DFT results

* cubic LiBr(100) on a trigonal AgScSe$_{2}$(10$\bar{1}$0) substrate, fit 3: r2SCAN+rVV10 work of separation per unit area 0.445 J/m2, minimum atom–atom distance between film and substrate 2.51 Å, interface dipole -1.04 eV
* orthorhombic Ca$_{2}$Ga$_{2}$O$_{5}$(110) on a rhombohedral RbLaO$_{2}$(10$\bar{1}$4) substrate: r2SCAN+rVV10 work of separation per unit area 1.12 J/m2, minimum atom–atom distance between film and substrate 1.81 Å, interface dipole 1.61 eV
* cubic CsF(100) on a trigonal BeF$_{2}$(10$\bar{1}$1) substrate: r2SCAN+rVV10 work of separation per unit area 0.631 J/m2, minimum atom–atom distance between film and substrate 1.48 Å, interface dipole -1.76 eV
* cubic BaZrO$_{3}$(110) on a tetragonal CuAlS$_{2}$(110) substrate: r2SCAN+rVV10 work of separation per unit area 1.31 J/m2, minimum atom–atom distance between film and substrate 1.74 Å, interface dipole -1.74 eV
* cubic NaF(100) on an orthorhombic CsS(101) substrate, fit 2: r2SCAN+rVV10 work of separation per unit area 0.218 J/m2, minimum atom–atom distance between film and substrate 2.99 Å, interface dipole 0.923 eV
* P63/mmc ZrNi3(0001) on Fm-3m ThO2(111): r2SCAN+rVV10 (remark: this method failed a lab check: work of separation) work of separation per unit area 1.36 J/m2
* cubic KCl(100) on an orthorhombic YCuS$_{2}$(100) substrate: r2SCAN+rVV10 work of separation per unit area 0.283 J/m2, minimum atom–atom distance between film and substrate 2.71 Å, interface dipole -1.37 eV
* Fm-3m Ag(110) on F-43m BAs(110): r2SCAN+rVV10 (remark: this method failed a lab check: work of separation) work of separation per unit area 1.26 J/m2
* cubic Yb(100) on a cubic MgS(100) substrate: r2SCAN+rVV10 (remark: this method failed a lab check: work of separation) work of separation per unit area 1.16 J/m2
* fergusonite NdNbO$_{4}$(010) on a monoclinic LaNbO$_{4}$(010) substrate: r2SCAN+rVV10 work of separation per unit area 1.88 J/m2, minimum atom–atom distance between film and substrate 2.46 Å, interface dipole 0.113 eV
* Fm-3m NaF(100) on I4/mmm KrF2(112): r2SCAN+rVV10 work of separation per unit area 0.133 J/m2, minimum atom–atom distance between film and substrate 2.45 Å, interface dipole 0.0122 eV
* cubic GeTe(110) on a ferroelectric orthorhombic HfO$_{2}$(110) substrate: r2SCAN+rVV10 work of separation per unit area 0.827 J/m2, minimum atom–atom distance between film and substrate 1.89 Å, interface dipole 1.05 eV
* Fm-3m MgO(100) on Pbca ZnSb(001): r2SCAN+rVV10 work of separation per unit area 0.297 J/m2, minimum atom–atom distance between film and substrate 3.12 Å, interface dipole -0.290 eV
* orthorhombic AuSn$_{4}$(001) on a trigonal La$_{2}$O$_{3}$(0001) substrate: r2SCAN+rVV10 (remark: this method failed a lab check: work of separation) work of separation per unit area 0.619 J/m2
* Fm-3m CaF2(111) on P63/mmc YSF(0001): r2SCAN+rVV10 work of separation per unit area 1.18 J/m2, minimum atom–atom distance between film and substrate 2.16 Å, interface dipole -0.871 eV
* orthorhombic SrSn(010) on an orthorhombic Nb$_{2}$C(100) substrate: r2SCAN+rVV10 work of separation per unit area 2.06 J/m2, minimum atom–atom distance between film and substrate 2.83 Å, ΔΦ (SrSn relative to Nb$_{2}$C) -1.31 eV